DFT results

According to r2SCAN, an O atom (bonded to 2 In and 2 Zn; 3.30 Å from the defect) at an O vacancy (charge +2; the missing O was bonded to 3 In; nearest metals In at 2.3 Å, In at 2.4 Å, In at 3.0 Å, Ga at 3.5 Å and In at 3.6 Å) in a-InGaZnO₄ at a low density of 5.53 g/cm³ (remark: such values missed their lab check; a learned potential made the glass; includes a lasting rearrangement of the glass) has a quadrupole coupling C_Q of ¹⁷O of 1.07 MHz and a field-gradient asymmetry η of 0.39.
According to r²SCAN+rVV10//rev-vdW-DF2, AlH2Br adsorbed on Al/Sc-terminated Al3Sc(111) (remark: the same calculation in rev-vdW-DF2 missed its lab check on binding energies; some starts fell apart, so it may be short-lived) has a harmonic free energy of adsorption at 10 Pa (200 °C) of -0.66 eV, a harmonic free energy of adsorption at 10 Pa (300 °C) of -0.41 eV and a harmonic free energy of adsorption at 10 Pa (400 °C) of -0.16 eV.
According to transition-state theory on HSE06-D3(BJ)//r²SCAN+rVV10, the etch step (*O)3Si(OH) + HF(g) + HF(g) → (*O)3SiF + HF(g) + H2O(g) (HF replacing OH, with a second HF as the proton's relay) on amorphous SiO2 with 4.1 OH per nm² (at a site where one Si atom starts bonded to O at 1.60, O at 1.63, O at 1.64, O at 1.64 Å, 1.45 nm² cell) (remark: r2SCAN+rVV10 missed its lab check on barriers; one patch of a glass that a learned potential made; one site of one small amorphous model; the products lie above the transition state; the surface is metastable, as it has a lower form) has a log10 of the rate constant of crossing the barrier in s⁻¹ (from the adsorbed state, 25 °C) of -1.6, a log10 of the rate constant of crossing the barrier in s⁻¹ (from the adsorbed state, 250 °C) of 3.8 and a log10 of the rate constant of crossing the barrier in s⁻¹ (from the adsorbed state, 600 °C) of 6.7.
According to r²SCAN+rVV10//rev-vdW-DF2, the reaction HCl* → Cl* + H* on Al-terminated θ-CuAl2(001) precovered with 9.6 Cl per nm² (lateral cell area: 1.46 nm²) (remark: the same calculation in rev-vdW-DF2 missed its lab check on clean surfaces' barriers; the surface itself rearranges; an adsorbed state may be short-lived; the layer has a lower arrangement that the search missed; may include a further rebuilding of the surface) has a reverse activation barrier from the separately adsorbed products of 1.62 eV.
At the RPBE//rev-vdW-DF2 level, the reaction Rh(hfac)(CO)2(g) + 4 O3(g) + 1/2 H2(g) → Rh(s) + CF3CHO(g) + CF2O(g) + 2 CO2(g) + 2 CO(g) + 4 O2(g) + HF(g) (hfac: hexafluoroacetylacetonate) (remark: this method missed its lab check, putting depositions too far uphill) shows an electronic reaction energy of -13.11 eV, a reaction free energy with each gas at 1 bar (200 °C) of -17.29 eV, a reaction free energy with each gas at 1 bar (300 °C) of -18.14 eV and a reaction free energy with each gas at 1 bar (400 °C) of -18.97 eV.
At the LDA level, wurtzite AlN with Zn on 6.25% of the cation sites and Mo on 2.08% of the cation sites (stress-free, one quasi-random Al44Zn3MoN48 cell, single domain) (remark: the same calculation in r2SCAN+rVV10 missed its lab check) shows a piezoelectric constant d33 of 7.0 pm/V, a piezoelectric constant d31 of -2.8 pm/V, a piezoelectric constant d15 of -3.2 pm/V and a piezoelectric constant d33,f of a clamped film (along c) of 5.13 pm/V.
According to HSE06 + Boltzmann transport with a constant mean free path, tetragonal Ca1 Pd2 Si2 [I4/mmm, no. 139] (DFT-r2SCAN optimised crystal structure) (remark: not checked against measurements) has a transverse orbital magnetoresistance Δρ/ρ (averaged over three axes, with field times mean free path at 100 T nm) of 1.2 %, a transverse orbital magnetoresistance Δρ/ρ (averaged over three axes, with field times mean free path at 1000 T nm) of 35 %, a longitudinal orbital magnetoresistance Δρ/ρ (averaged over three axes, with field times mean free path at 100 T nm) of 0.69 % and a longitudinal orbital magnetoresistance Δρ/ρ (averaged over three axes, with field times mean free path at 1000 T nm) of 19 %.
At the r2SCAN level, C on Si's site next to O on N's site in beta-Si3N4 [P63/m] (charge +1, on the N site with 3 Si at 1.73 Å, atom: O with 2 Si at 1.64 to 1.65 Å, part of the defect) shows a Bader charge of O (ground state) of -1.64 e.